DFT results

r²SCAN+rVV10 run on Cs3TbTm2Se6 (C2/m) finished: shortest Tm–Se distance = 2.84 Å, shortest Tb–Se distance = 2.88 Å, shortest Cs–Se distance = 3.54 Å
r²SCAN+rVV10 run on HgSnAs₂ (I4̄2d) finished: avg. Bader charge (Hg) = 0.13 e, avg. Bader charge (Sn) = 0.82 e, avg. Bader charge (As) = -0.47 e